Simulation summary

- W(110) with a (2×1) overlayer of 0.5 ML O in threefold hollow sites, MoCl5 adsorbed on a full inhibitor layer of butanethiol (bound by BuSH → C4H9S* + ½ H2; 5.3 per nm²), 1.70 nm² cell: r2SCAN+rVV10 (remark: not checked against measurements; the adsorbed precursor is ionized, so this holds only at about one per cell) molecular adsorption energy (negative if bound) -1.49 eV